Simulation summary

We ran r2SCAN+rVV10 on the reaction O-H* + Si2Cl6 + NH3 → O-Si(SiCl3)Cl2* + NH3·HCl (first ligand exchange; SiCl3 = trichlorosilyl) on hydroxylated α-cristobalite SiO$_2$(101) (single silanols, 4.9 OH/nm²) (periodic cell with a 1.63 nm² cross section) (remark: the saddle covers only part of the step) and found that its TS bond length of the new Si-O bond is 2.49 angstrom, its TS bond length of the scissile O-H bond is 1.12 angstrom and its TS bond length of the scissile Si-Cl bond is 2.06 angstrom.